Calculated properties

compound	space group	system	theory	remark	computed energy gap [eV]	experiment
forsterite (Mg2SiO4)	-	uniaxial strain ε = -1.5% along [100]	PBEsol	-	4.72	unstrained Mg2SiO4 (forsterite, Pnma): band gap = 8.7 eV (300 K, normal-incidence specular reflectance)
39R-SiC	-	ε_biax = +3% in the (0001) plane	PBEsol	-	1.54	unstrained SiC (2H, P63mc): band gap = 3.3 eV (298 K, indirect, approximate)
YSc2In3N6	P4mm	P4mm order with 0% unlike pairs	PBEsol	-	0.45	-
Ta2NbVO10	Pm	-0.75% uniaxial strain along [001]	HSEsol	-	2.91	-
WMoSe3Te	P3m1, No. 156	uniaxial strain ε = -2.4% along [0001]	HSE06	-	0.95	-
Pb2C	Imma, No. 74	-	LDA	-	0.00	-
Tl2Ga2SeTe3	Pmm2, No. 25	at p = 4.5 GPa	PBE	-	0.00	-
InAuO	Cmme, No. 67	-	r2SCAN	-	0.00	-
ZrTa4C5	R-3m, No. 166	uniaxial strain ε = +1.6% along [0001]	r2SCAN	-	0.00	-
hcp Ru	-	at p = 16 GPa	WC	-	0.00	Ru (hexagonal, P63/mmc) at ambient pressure: band gap = 0 eV (a metal, no gap)
InTe	-	sheet, -2% biaxial strain in its plane	GLLB-SC	-	2.63	-
Mg5ZnP2BiAs	Amm2, No. 38	in the unit cell of Cd5ZnP2BiAs	RPBE	-	0.20	-
KTaO2S	P4/mmm, No. 123	at p = 20 GPa	HSE06	-	1.16	-
W6RuPt	P4/mmm, No. 123	-	PBE	-	0.00	-
ZnAl2Se2Te2	C2	-	HSE06@PBE	-	2.21	-
Sr2HfZrO6	I4/m, No. 87	in the unit cell of Sr2HfTiO6	LDA	-	4.05	-
NaLaHf2O6	Amm2, No. 38	at p = 6 GPa	PBEsol	-	3.74	-
Be3NF3	Pm-3m	-	PBEsol	-	6.49	-
ScBiAl2O6	R3, No. 146	-	PBEsol	-	2.90	-
Mo2SSe3	P3m1	-1.5% biaxial strain in the (0001) plane	GW (G0W0 from PBE)	-	1.02	-
GaInO3	Cm	-	PBE	-	1.05	GaInO3 (β-Ga2O3 type, C2/m): band gap = 3.3 eV (approximate)
Ba3Ti2SnO9	Amm2, No. 38	-	HSEsol	-	3.70	-
FeB-type TiSi	-	uniaxial strain ε = +1.5% along [001]	r2SCAN	-	0.00	unstrained TiSi (Pnma): band gap = 0 eV (metallic, no gap)
A-type Lu2O3	P-3m1	-	GW (G0W0 from PBE)	doubtful: the result may have an error that comes from the set-up or the analysis	4.20	Lu2O3 (cubic, Ia-3): band gap = 5.8 eV
In2AlP3	P3m1, No. 156	in the unit cell of In2AlAs3	PBE0	-	1.76	-
Nb2W2As3P5	Cm, No. 8	uniaxial strain ε = -2% along [010]	r2SCAN	-	0.00	-
Cu2WS2Se2	P2, No. 3	uniaxial strain ε = +1.5% along [010]	B3LYP	-	2.24	-
Cd5Se2Te3	Cm	-	r²SCAN0	-	2.13	CdSe0.4Te0.6 (alloy): band gap = 1.32 eV (minimum of gap versus composition)
zinc-blende InP	-	uniaxial strain ε = -2% along [111]	HSE06	-	1.23	unstrained InP (F-43m): band gap = 1.35 eV (300 K)
PbNb2O6	R3	-	WC	-	2.70	-
Cd3F2Br2Cl2	Fmmm, No. 69	uniaxial strain ε = -1% along [010]	optB86b-vdW	-	2.25	-
BaSrZrSnO6	F-43m, No. 216	+1.6% (001) biaxial strain, out-of-plane dimension fixed	HSE06@PBE	-	5.79	-